- orthorhombic Nb₄As₃ in Cmcm, No. 63: r2SCAN interband ε2 (3 eV) 15, interband ε2 (5 eV) 12
- Rb3Pm2TmTe6 in C2/m: r²SCAN+rVV10 shifted to the HSE06 gap refractive index at long wavelengths 2.48, electronic permittivity 6.14, refractive index at 589 nm 2.78, birefringence at long wavelengths 0.164, birefringence at 589 nm 0.302, onset of direct absorption at 1 per μm 2.77 eV
- cubic Sr₂FeSbO₆ in Fm-3m, No. 225: r²SCAN+U shifted to the HSE06 gap onset of direct absorption at 10 per μm 4.17 eV, direct absorption at 589 nm 0.00 per μm, efficiency of an ideal solar cell 0.5 μm thick by direct absorption 0.2 %
- hexagonal Sc₂InN in P6₃/mmc, No. 194: r2SCAN bulk modulus 108 GPa
- Rb2AgLuF6 in I4/m: r2SCAN electrons per atom (filled shells, Lu 4f) 14, band centre from the valence band top (filled shells, Lu 4f) -2.02 eV, electrons per atom (filled shells, F 2p) 5.7, band centre from the valence band top (filled shells, F 2p) -3.76 eV
- trigonal LiInSnF₆ in P-31c, No. 163: r2SCAN energy above hull 57 meV/atom, cohesive energy 4.10 eV/atom, density 4.57 g/cm³, formation energy with spin-orbit coupling -2.707 eV/atom
- monoclinic K₃CuMg₂F₉ in C2/m, No. 12: r2SCAN volume 12.8 Å³/atom
- tetragonal K₂ZnSnO₄ in I-4, No. 82: r2SCAN electron effective mass 0.41 m_e
- monoclinic FeCo₄Al in C2/m, No. 12: r2SCAN log moment slope with log volume 0.50, hydrostatic bulk modulus 181 GPa
- tetragonal Ba₅Al in P4/mmm, No. 123: r2SCAN plasma frequency 1.67 eV, rms Fermi velocity 3.76 ×10⁵ m/s, resistivity times mean free path 74.6 ×10⁻¹⁶ Ω m², lowest plasma frequency 0.12 eV, highest plasma frequency 2.04 eV, resistivity times mean free path along best axis 49.9 ×10⁻¹⁶ Ω m²
- orthorhombic La₃Rh₂Pt₂Ge₄ in Immm, No. 71: r2SCAN absorption of a small sphere in water (400 to 700 nm) 16 μm²/μm³, absorption of a small sphere in water (700 to 1350 nm) 6.7 μm²/μm³
- ZnGa2Te4 in P-42m: r²SCAN+SOC valence split off energy 0.82 eV, valence spin splitting 0.00 meV, valence spin splitting coefficient α 0.19 eV Å, conduction spin splitting 37 meV, conduction spin splitting coefficient α 0.85 eV Å